Calculated properties

With the study of a defect in HSE06 (with r²SCAN's lattice and size correction), we obtain for substitutional Sn on the Ga site in Ga2SiTe [I-42d] a HSE06 donor ionization energy of 0.11 eV, a defect acceptor charge transition level (CTL) relative to E_V from the HSE06 hybrid functional of 1.35 eV and a HSE06 ionization energy of the deepest defect level, measured from the nearer band edge of 0.11 eV.